Calculated properties

We ran GGA-PBEsol on cubic MgYNiCu(110) (F-43m) (9.2 Å film) and found that its work function is 3.14 eV.

We ran HSE on the (0001) surface of Nb5Mo4 (P-3m1) (8.3 Å film) and found that its work function is 3.78 eV.

When the (101) surface of WRh (P4/mmm) (11.2 Å film) is calculated with GGA-PBEsol, the work function is 5.25 eV.

We ran r2SCAN+SOC on cubic YB6(110) (Pm-3m) (5.8 Å film) and found that its work function is 5.16 eV. In experiments on YB6 (Pm-3m), the work function is 2.22 eV (Richardson work function, thermionic emission).

When the (11-20) surface of Mg2B (P-3m1) (7.8 Å film) is calculated with r²SCAN, the work function is 3.81 eV.

When monoclinic Cu7Al3(110) (C2/m) (10.7 Å film) is calculated with r²SCAN, the work function is 4.51 eV.

We ran GGA-PBEsol on a (110) surface slab of ZrAuZn2 (about 9 Å thick) and found that its work function is 4.35 eV.

When monoclinic PdGeBi(100) (C2/m) (8.8 Å film) is calculated with DFT-LDA, the work function is 4.46 eV.